According to r²SCAN, an O atom (bonded to 3 In; 3.09 Å from the defect) at an O vacancy holding two H (charge +2; as one H on metal and a hydroxyl; the missing O was bonded to 2 In and 2 Zn; nearest metals In at 2.2 Å, In at 2.6 Å, Zn at 2.7 Å, Zn at 3.0 Å and In at 3.8 Å) in amorphous multicomponent oxide with In, Ga and Zn cations in a mole ratio of 2:1:2 (remark: not checked against measurements; a learned potential made the glass; the structure isn't a minimum in HSE06; without the cell's charged background, about 0.2 eV higher per unit of positive charge; with the core hole its sign may differ) has an initial-state O 1s binding-energy shift (relative to its element's mean in the defect-free film) of -0.67 eV and an initial-state O 1s binding-energy shift (relative to the same atom without the defect) of 0.03 eV. At the transition-state theory on r2SCAN+rVV10 level, the reaction N-H* + Ru(tmm)(CO)3 → N-Ru(CO)3(tmm·H)* (Ru(tmm)(CO)3 = tricarbonyl(trimethylenemethane)ruthenium) at a full inhibitor layer of benzoic acid (bound by PhCOOH + NH2* → C7H5O2* + NH3; 4.3 per nm²) on a-Si3N4 with 4.3 NH2/nm² and 4.3 NH/nm² (at a gas pressure of 10 Pa, in a 1.16 nm² simulation cell) (remark: not checked against measurements; from a constrained structure, not a true saddle; its edge-sharing tetrahedra may be unusually reactive; one patch of a glass that a learned potential made; the slab has a lower form; with estimated vibrations) shows a Arrhenius activation energy of the reaction from the adsorbed state (250 °C) of 4.79 eV, a log10 of the prefactor of the reaction from the adsorbed state in s⁻¹ (250 °C) of 13.2, a log10 of the rate constant of the reaction from the adsorbed state in s⁻¹ (250 °C) of -33.0 and a log10 of the reaction probability per collision (250 °C) of -46.9. At the r2SCAN+rVV10//rev-vdW-DF2 level, cyclo[CCH(O)CHCHCHCH]_ads → cyclo[CCCH(O)CHCHCH]_ads + H_ads at the ruthenium (10-11) surface (remark: the same calculation in rev-vdW-DF2 missed its lab check) shows an activation barrier from the adsorbed reactant of 0.50 eV. According to rev-vdW-DF2, CCCC* dissociation to 2 C2* on the Ni/Si termination of NiSi(111) (remark: this method missed its lab check; the saddle has no imaginary mode on a rigid slab) has an activation barrier from the adsorbed reactant of 1.54 eV. At the r2SCAN+rVV10 level, P21/c ZrO2 with 3.12% of the cations replaced by Ca and 6.25% by Ta (zero external stress, random alloy modelled by one Zr29Ta2CaO64 SQS) shows a density of 6.049 g/cm³ and an effective polar phonon frequency of 345 cm-1. At the r²SCAN level, the 14 O atoms (those within 4 Å of the defect) at an O vacancy holding one H (charge +1; as H on metal; the missing O was bonded to 2 Ga and 1 Zn; nearest metals Ga at 1.9 Å, Zn at 1.9 Å, Ga at 2.4 Å, Ga at 2.4 Å and Ga at 3.4 Å) in amorphous multicomponent oxide with In, Ga and Zn cations in a mole ratio of 2:1:1 (remark: not checked against measurements; a learned potential made the glass; without the cell's charged background, about 0.2 eV higher per unit of positive charge) shows a mean initial-state O 1s binding-energy shift (relative to the same atoms without the defect) of 0.17 eV. At the r2SCAN+rVV10//rev-vdW-DF2 level, an adlayer of TiCp on N/Ti-terminated TiN(100) (surface cell area 1.34 nm²) (remark: not checked against measurements; may include the slab's own magnetism) shows a mean formation energy per adsorbate (3.7 per nm², against Ti(s), CH4(g) and H2(g)) of 5.00 eV. At the rev-vdW-DF2 level, MoOI3 on Mo(321) (remark: a pose with a barely broken bond is lower; some starts fell apart, so it may be short-lived) shows a zero-point energy change on adsorption of 0.01 eV, a net Bader charge on the adsorbate of -1.60 e, a work function change on adsorption (one adsorbate per 1.11 nm²) of -0.09 eV and a highest harmonic wavenumber of the adsorbate of 509 cm-1. At the r2SCAN-D4//ωB97X-D3(BJ) level, the gas-phase dissociative electron attachment e⁻ + HfCp(OH)2 → HfCp(OH) + OH⁻ (remark: not checked against measurements) shows a thermochemical threshold energy at 0 K of 3.98 eV. At the r2SCAN+rVV10 level, one N2 molecule in a-AlN (static, min.-energy site, 1 cell, d(center–nearest atom) = 2.49 Å in pristine glass, min. contact d(N···Al) = 2.07 Å) (remark: a learned potential made the glass; for the intact gas, which may also react with the glass; the gas is partly an ion, which semilocal DFT favours) shows a Bader charge of the molecule of -0.38 e, a bond length in the molecule of 1.123 Å, a largest displacement of an atom of the glass of 0.12 Å and a strain energy of the glass of 0.18 eV. According to r²SCAN, interstitial N at the coincidence interface of Al3Sc(111) with Si-terminated 3C-SiC(111) (most stable site, one solute atom per 1.16 nm², matched at 4:13 surface cells, rotated by 13.9°, SiC strained by 4.1% and 4.1%) (remark: an idealized interface, with no sites tried inside the SiC) has a shortest N-Si distance from the solute of 1.73 Å, a shortest N-Al distance from the solute of 1.85 Å, a shortest N-Sc distance from the solute of 2.10 Å, a Bader charge of the N solute of -2.42 e and a Voronoi volume of the N solute of 10.7 Å³. According to LAK on r2SCAN geometries, a Ga atom (with a share of the trapped electrons; neighbours O at 1.84, 1.90 and 1.92 Å; nearest metal In at 2.67 Å; 1.55 Å from the defect) at an O vacancy holding one H (charge -1; as H on metal; the missing O was bonded to 2 In and 1 Ga; nearest metals Ga at 1.6 Å, In at 1.9 Å, In at 2.3 Å, In at 3.2 Å and Zn at 3.3 Å) in amorphous multicomponent oxide with In, Ga and Zn cations in a mole ratio of 1:2:1 (remark: such values missed their lab check; a learned potential made the glass; metals trap two of the electrons, and in HSE06 such forms are almost never as stable as charge +1) has a quadrupole coupling C_Q of ⁷¹Ga of 19.0 MHz and a field-gradient asymmetry η of 0.37. According to ωB97M-V/SMD//B3LYP-D4, the intermediate of the aqueous Si(OH)3-OSi(OH)3 + OH⁻ reaction (Si–O cleavage, SiO2 cluster model) (2 further explicit waters, etchant at 1 mol/L, associative path; at this point: adduct) has a Si-O Wiberg bond order (bond to the leaving group) of 0.54, an intrinsic atomic orbital charge on the central Si of 1.87 e and an intrinsic atomic orbital charge on the leaving O of -1.04 e. According to r2SCAN+rVV10, a Ta atom (in Cl3Ta; bonded to 3 Cl, and to 4 Si and 3 Co of the surface) of reacted TaCl5 (split into Cl3Ta (on Co and Si), Cl (on Si) and Cl (on Co and Si)) on clean CoSi2(111) surface with Si–Co–Si trilayer termination (surface coverage 0.91 nm⁻²) (remark: other products may be lower) has a height above the adsorbate-free surface's top heavy atom of 1.1 Å. According to one-shot HSE06 on r2SCAN+rVV10 orbitals and geometries, a vacuum-separated Hf0.5Zr0.5O2 (011) slab containing 8 cation planes and constructed from the non-centrosymmetric orthorhombic structure (space group Pca2_1) (polar axis c, Hf and Zr in alternate planes, with 1 × (O replaced by NH) on each face per 37 Å² cell, faces named by its polarization as cut) (remark: not checked against measurements) has an energy of the crystal that it was cut from relative to the bulk monoclinic (P21/c) phase of 66.1 meV per cation. At the ωB97M(2)//PBE0-D3(BJ) level, the gas-phase reaction Fe(hfac)3 → Fe(hfac)2 + hfac (hfac: hexafluoroacetylacetonato) (remark: not checked against measurements; a ground state's spin is unsure) shows a bond dissociation enthalpy at 298 K of 221.0 kJ/mol. According to PBEsol ΔSCF on r2SCAN+rVV10 geometries, a surface W atom (bonded to 10 W, and to N of the adsorbate; level with the adsorbate-free surface's top heavy atom; one of 4 alike) beside reacted NO (split into N (on W) and O (on W)) on clean W(110) (surface coverage 0.88 nm⁻²) (remark: its lab check passed, but had no case like this; other products may be lower) has a core-level W 4f7/2 binding energy (from the Fermi level, calibrated to one measured line) of 31.40 eV and a core-level W 4f7/2 binding-energy shift (relative to the substrate's own line) of 0.01 eV. At the HISS level, Ti_i in 4H-SiC (P63mc, no. 186) (total magnetic moment 2 μB for q = +2 and 3 μB for q = +1) (remark: such values missed their lab check) shows an emission width at 0 K (electron capture at charge +2) of 0.38 eV and an emission width at 0 K (hole capture at charge +1) of 0.41 eV. At the PBE0-D3(BJ) on r2SCAN+rVV10 geometries level, one H2O molecule in a-Si4O5N2 (diffusion bottleneck of a single cell, in an Si8N4O4 ring, centered 1.59 Å from the closest atom of the guest-free glass, closest contact d(H–O) = 1.38 Å) (remark: not checked against measurements; a learned potential made the glass; for the intact gas, which may also react with the glass) shows a barrier to permeation (highest point of the easiest path through the glass, relative to the free gas) of 0.89 eV and a barrier to diffusion (highest point of the easiest path through the glass, relative to the lowest site) of 1.56 eV. According to r²SCAN, Ru_i in amorphous In2O3 (charge state -1, averaged over the lowest-energy site in each cell) (remark: a learned potential made the glass; charge or spin leaves the guest in some cells) has a Bader charge of Ru of 0.62 e and a net spin moment of 1 μB. At the B2GP-PLYP-D3(BJ)//ωB97X-D3(BJ) level, the gas-phase dissociative ionization e⁻ + InHEt → InEt⁺ + H + 2 e⁻ (remark: not checked against measurements) shows a thermochemical threshold energy at 0 K of 8.18 eV. At the r2SCAN with HSE06 band edges level, Zr_Sr in cubic SrTiO3 (each chemical potential set to the energy per atom of the pure element) (remark: not checked against measurements) shows a formation energy with Fermi level in mid gap of -1.70 eV and a most stable charge with Fermi level in mid gap of 2 e. According to HSE06 on r2SCAN geometries, an extra Zn atom in organosilicate glass (SiCOH) with one methyl group to three Si (mean over cells' lowest sites) (remark: not checked against measurements; the glass is a bond-switching model) has a transition level above valence band (+2/0) of 2.76 eV. At the r²SCAN level, an O atom (bonded to 2 In and 1 Ga at 1.82 to 2.21 Å) in amorphous InGaZnO4 (cooled at 270 K/ps) (defect-free, quenched sample 7) (remark: such values missed their lab check; a learned potential made the glass) shows a quadrupole coupling C_Q of ¹⁷O of 3.85 MHz and a field-gradient asymmetry η of 0.45. According to B2GP-PLYP-D3(BJ)//ωB97X-D3(BJ), RuF(CO)3 → RuF(CO)2 + CO (gas phase) (remark: not checked against measurements) has a bond dissociation energy at 0 K of 1.10 eV. According to one-shot HSE06 on r2SCAN+rVV10 orbitals and geometries, a free-standing (101) film of 4 cation layers cut from anatase (I41/amd) TiO2 (2×1 cell, with 4 H2O taken up on each face per 39 Å² cell) (remark: not checked against measurements; some molecules are loosely bound and turn easily; sensitive to the arrangement of H; the k-mesh can miss a band edge) has an ionisation energy (mean of both faces) of 8.31 eV. At the r2SCAN+rVV10//rev-vdW-DF2 level, Ni(TMEDA)Cl2* conversion to Ni(TMEDA)Cl* by reaction with AlH(CH3)2* (by-product AlH(CH3)2Cl*) on the Al/Ni-terminated NiAl(110) slab (tmeda: tetramethylethylenediamine) (remark: this method puts whole depositions too far uphill) shows a reaction energy (each species adsorbed separately) of 0.00 eV. According to HSE, Be_In in cubic In2O3 (Wyckoff position 24d, coordinated by 6 O at an average distance of 2.19 Å) (remark: not checked against measurements) has a highest stable charge of 3 e and a lowest stable charge of -1 e. At the r2SCAN-D4/SMD//B3LYP-D4 level, the breaking of the Ge-Si bond in a cluster model of SiGe, Ge(OH)3-SiH3, on reaction with HF2⁻ in the aqueous phase (3 additional explicit water molecules, 1 M etchant, associative mechanism) (remark: this method missed its lab check) shows a Gibbs energy of the product complex relative to the separated reactants (25 °C) of -7.1 kJ/mol. At the rev-vdW-DF2 level, CH2OH on Ir(211) (remark: some starts fell apart, so it may be short-lived) shows a shortest bond from adsorbate C to surface Ir of 2.06 Å, a shortest bond from adsorbate O to surface Ir of 2.22 Å, a C-H bond length within the adsorbate of 1.10 Å, a C-O bond length within the adsorbate of 1.47 Å and a O-H bond length within the adsorbate of 0.99 Å. At the r²SCAN level, V_As at the (110) APB in InAs (indium arsenide) (F-43m, no. 216) (laterally displaced from the ideal structure, net charge +1 e (e > 0)) (remark: not checked against measurements; the reference site may not be converged) shows a segregation energy (on the site nearest the fault plane, negative if bound) of -0.717 eV. According to one-shot HSE06 on r2SCAN+rVV10 orbitals and geometries, a free-standing (110) film of 7 cation layers cut from zinc blende (F-43m) ZnO (indices in the a, b, c = 4.5, 4.5, 4.5 Å setting, adsorbate-free) (remark: not checked against measurements; the k-mesh can miss a band edge) has an electron affinity (from the bulk band edge, mean of both faces) of 4.83 eV.